First-principles data

Within LAK, rhombohedral Ag2 Mn1 O6 Te1 in R3, #146 is found to have an effective mass of electrons of 0.52 m0.

CaNiO3 in P63mc was studied in HLE17 (remark: doubtful), where its effective mass of electrons equals 3.18 m0.

Y2SeO6 in I-42m (-2% biaxial strain in the (110) plane) was studied in GLLB-SC, where its effective mass of electrons equals 0.91 m0.

Within LDA, triclinic C<sub>4</sub>H<sub>8</sub>N<sub>2</sub>O<sub>2</sub>Se in P-1, #2 (uniaxial strain ε = -1.5% along [010]) (remark: doubtful) is found to have an effective mass of electrons of 3.54 m0.